DFT results

At the MACE-MPA-0+D3(BJ) (machine-learned potential) level, ZnSn$_{5}$O$_{6}$ (space group Cm, #8) shows a lowest optical phonon frequency at Γ (imaginary shown as negative) of 43.21 1/cm.